First-principles data

Crystal & System & Method & Remark & Charge state stable throughout the bandgap of 4H-SiC [e] \\
\hline
P on Si's site near the interface of nitrided SiO2 on the polar faces of 4H-SiC & 0.7 Å into the 4H-SiC from interface 1, the Si face, (0001), of 4H-SiC against nitrided SiO2 & HSE06 & one site in one model; shallow levels aren't counted & 1 \\